When the Sc_Zr-Cl_O associate in monoclinic ZrO2 (charge 0, on the O site with 3 Zr at 2.05 to 2.16 Å, atom: O with 3 Zr at 2.15 to 2.26 Å and 1 Sc at 2.20 Å, 2.2 Å from the defect) is calculated with r2SCAN, the Bader charge of O (ground state) is -1.36 e and the change in the Bader charge of O (from the perfect crystal) is 0.00 e.

We ran r2SCAN on the Hf_Ga-Be_Ga associate in beta-Ga2O3 (charge 0, on the Ga site with 6 O at 1.94 to 2.08 Å and the Ga site with 4 O at 1.84 to 1.87 Å, atom: O with 1 Be at 1.73 Å, 1 Ga at 1.97 Å and 1 Hf at 1.97 Å, 1.7 Å from the defect) and found that its Bader charge of O (ground state) is -1.38 e and its change in the Bader charge of O (from the perfect crystal) is -0.08 e.

When a surface O atom (bonded to O and 2 Ti; 1.3 Å below the adsorbate-free surface's top heavy atom) beside reacted F2 (split into 2 × F (on Ti)) on hydroxyl-covered anatase TiO2(001) with a terminal OH density of 4.7 × 10¹⁴ cm⁻² (surface coverage 0.78 nm⁻²) is calculated with r²SCAN on r²SCAN+rVV10 geometries (remark: the real surface's full reconstruction is left out; other products may be lower), the Bader charge of O (ground state) is -0.66 e.

We ran r²SCAN on r²SCAN+rVV10 geometries on an O atom (in HO2; bonded to O, and to C of the surface) of reacted O2 (turned into HO2 (with H from the slab, on C)) on α-cristobalite SiO2(101) slab carrying 4.9 OCH3 per nm² of surface (surface coverage 0.61 nm⁻²) (remark: other products may be lower; less sure, as electrons probably drifted into a level that the hole pulls down) and found that its Bader charge of O (with the core hole, counting its charge) is -0.31 e and its adsorbate's gain of Bader electrons with the core hole (which overstates the charge transfer) is 0.35.

When an O atom (bonded to C, and to La of the surface; accepting an H bond from O) of intact adsorbed acetylacetone (enol) on hydroxyl-covered hexagonal La2O3(0001) bearing 10.0 OH groups per square nanometer (surface coverage 0.83 nm⁻²) is calculated with r²SCAN on r²SCAN+rVV10 geometries (remark: one of several forms of this termination; the surface is metastable, as it has a lower form; at best metastable, as a reacted form is lower; a bond of the surface opens; a little less sure, as it converged slowly), the Bader charge of O (with the core hole, counting its charge) is -0.75 e and the adsorbate's gain of Bader electrons with the core hole (which overstates the charge transfer) is 0.19.

We ran r²SCAN on r²SCAN+rVV10 geometries on a surface O atom (bonded to H and Zn, and to Hf of the adsorbate; donating an H bond to O; 0.5 Å above the adsorbate-free surface's top heavy atom; one of 2 alike) beside intact adsorbed Hf(NMe2)4 on hydroxylated (0001) slab of wurtzite ZnO (bridging OH: 5.6 nm⁻²) (surface coverage 0.92 nm⁻²) (remark: the slab has an unscreened polarization field; a bond of the surface opens) and found that its Bader charge of O (ground state) is -1.33 e, its Bader charge of O (with the core hole, counting its charge) is -1.03 e and its range of the initial-state O 1s shifts over the like atoms (highest less lowest) is 0.11 eV.

When a surface O atom (bonded to H and 2 Al, and to La of the adsorbate; donating 2 H bonds to O; 0.1 Å above the adsorbate-free surface's top heavy atom) beside intact adsorbed LaCp3 on α-Al2O3 (0001) (hydroxylated, bridging OH: 15.3 nm⁻²) (surface coverage 0.73 nm⁻²) is calculated with r²SCAN on r²SCAN+rVV10 geometries, the Bader charge of O (ground state) is -1.52 e and the Bader charge of O (with the core hole, counting its charge) is -0.94 e.

When an O atom (bonded to C and Ti, and to Cu of the surface; one of 3 alike) of intact adsorbed Ti(OiPr)4 on Cu(111) (clean surface) (surface coverage 0.67 nm⁻²) is calculated with r²SCAN on r²SCAN+rVV10 geometries, the Bader charge of O (ground state) is -1.16 e, the Bader charge of O (with the core hole, counting its charge) is -0.73 e and the adsorbate's gain of Bader electrons with the core hole (which overstates the charge transfer) is 0.51.

We ran r²SCAN on r²SCAN+rVV10 geometries on an O atom (in C4O4W; bonded to C; one of 3 alike) of the adsorbed product of the step W(CO)5* → W(CO)4* + CO* (earlier: W(CO)6 dissociates at its bond to CO) on Co(0001) (clean surface) (surface coverage 1.19 nm⁻²) (remark: the product may have lower forms; a charge-transfer final state, so the main line may lie higher) and found that its Bader charge of O (with the core hole, counting its charge) is -0.71 e and its adsorbate's gain of Bader electrons with the core hole (which overstates the charge transfer) is 0.91.

We ran r2SCAN on the Ta_Hf-Sc_Hf associate in m-HfO2 (defect charge of 0) and found that its Bader charge of O (mean over 2 atoms 3.1 Å from the defect's centre) is -1.35 e, its Bader charge of Hf (one atom 3.3 Å from the defect's centre) is 2.65 e, its Bader charge of O (one atom 3.3 Å from the defect's centre) is -1.33 e, its Bader charge of O (one atom 3.4 Å from the defect's centre) is -1.35 e, its Bader charge of O (one atom 3.8 Å from the defect's centre) is -1.33 e and its Bader charge of O (one atom 3.9 Å from the defect's centre) is -1.35 e.

We ran r2SCAN on the O_i-Al_Y associate in cubic Y2O3 (charge state -2, at the Y site coordinated by 6 O at 2.25–2.33 Å) and found that its Bader charge of O (one atom 0.9 Å from the defect's centre) is -1.50 e, its Bader charge of O (one atom 2.0 Å from the defect's centre) is -1.56 e, its Bader charge of O (mean over 2 atoms 2.1 Å from the defect's centre) is -1.56 e, its Bader charge of Y (mean over 3 atoms 2.6 Å from the defect's centre) is 2.21 e, its Bader charge of O (one atom 3.1 Å from the defect's centre) is -1.45 e and its Bader charge of O (mean over 2 atoms 3.2 Å from the defect's centre) is -1.44 e.

When an O atom (bonded to 1 Al at 1.76 Å and 2 Mo at 2.06 to 2.10 Å; 3.6 Å from the defect's centre; 1.9 Å into the amorphous Al2O3 from the electrode's outer plane) at interstitial C (in the electrode's outer plane) in a stack of Mo(110)/a-Al2O3/Mo(110) stack with 6.2 extra O atoms per nm² is calculated with r2SCAN (remark: one small model of the interface; the stack has a lower, rebuilt form; includes a wider rearrangement of the stack), the Bader charge of O (ground state) is -1.39 e and the gain of electrons on the atom with a core hole (in the bands within about 1 eV of the Fermi level) is -0.03.